When the (0 1 0) surface plane of AuCuRb2Te2 (C2/m, monoclinic) (thickness t = 8.1 Å) is calculated with HSE06, the calculated energy gap is 0.8 eV. We ran HSEsol on AuPS2 (Pm, monoclinic) and found that its calculated energy gap is 1.5 eV. When the (110) surface of Zr2RuPd (P4/mmm) (6.8 Å film) is calculated with HSE06, the calculated energy gap is 0.0 eV. When Co7Pt3 (C2/m, monoclinic) is calculated with r2SCAN, the calculated energy gap is 0.0 eV. When ZrFeP (Pnma) is calculated with HSE06, the calculated energy gap is 0.0 eV. When CoAg2Cu3 (P-3m1) is calculated with HSE06, the calculated energy gap is 0.0 eV. We ran N12-SX on an ultrathin sheet of S8Sn3Ti (P2/m, monoclinic) (1 layer thick) and found that its calculated energy gap is 1.4 eV. We ran r2SCAN+rVV10 on SbScSe3 (R3m, rhombohedral) and found that its calculated energy gap is 1.1 eV. When the (11-20) surface plane of N4Ti2VZr (R-3m, rhombohedral) (thickness t = 6.0 Å) is calculated with HISS, the calculated energy gap is 0.0 eV. We ran HSE06 on ordered MgGeP0.5SbAs0.5 (C2, monoclinic) and found that its calculated energy gap is 1.2 eV. When Al3As2Ga3Sb4 (C222, orthorhombic) is calculated with HSE06, the calculated energy gap is 0.0 eV. We ran BLYP on the (1 0 0) surface plane of Cl2H2MgO (Pnma, orthorhombic) (thickness t = 13.2 Å) and found that its calculated energy gap is 5.1 eV.